Calculated properties

With evGW0@r²SCAN, we obtain for rhombohedral Sn₂HfSiO₆ (R3, No. 146) (ε_biax = -2% in the (0001) plane) a calculated minimum direct band gap of 4.830 eV.
With EAM (force field), we obtain for Co2PdPtNi8 (C2/m) a cell volume per atom of 11.5 Å³/atom.
With hybrid DFT (HSE06), we obtain for monoclinic lutetium tantalum oxide (LuTaO₄) (C2/m, No. 12) a calculated electronic band gap of 5.41 eV.
With DFT (r2SCAN), we obtain for Rb2GeF4Br2 (I4/mmm) (+2.25% biaxial strain in the (100) plane) (remark: without LO-TO splitting) a highest optical phonon frequency at Γ of 582 cm^-1.
Calculations on tetragonal sodium tungsten oxide (Na₂WO₄) (I4̄2m, No. 121) with r²SCAN0+SOC yield a calculated electronic band gap of 7.40 eV.
With PET-OMAD-S (machine-learned potential), we obtain for rhombohedral YCuSTe (R3̄m, No. 166) a frequency of the lowest Γ-point optical mode (negative values denote imaginary frequencies) of 15.40 cm^-1.
Calculations on Ga7As6Sb (I-4m2) with DFT-PBEsol yield a calculated minimum direct band gap of 0.156 eV.
With DFT (r2SCAN), we obtain for rhombohedral KAsF₆ (R3̄, No. 148) (-3% axial strain in the [0001] direction) a frequency of the lowest Γ-point optical mode (negative values denote imaginary frequencies) of 61.27 cm^-1, a mean clamped-ion dielectric constant of 1.984, a directionally averaged long-wavelength refractive index of 1.409 and a birefringence (ne − no) of 0.015.